Calculated properties

crystal & system & method & remark & BE(Zn 2p3/2) relative to E$_{vac}$ of the surface prior to adsorption (single-line experimental calibration) [eV] \\
\hline
hydroxylated wurtzite ZnO(0001), with 5.6 bridging OH per nm² & surface Zn atom (bonded to 3 O, and to O of the adsorbate; 1.4 Å below the adsorbate-free surface's top heavy atom) beside intact adsorbed acetylacetone (enol), coverage 0.92 per nm² & PBEsol ΔSCF on r²SCAN+rVV10 geometries & the slab has an unscreened polarization field; the slab's own field lowers the top's lines by roughly 0.2 eV against the substrate's; its calibration, in a metal, may not carry over; at best metastable, as a reacted form is lower; a bond of the surface opens & 1024.44 \\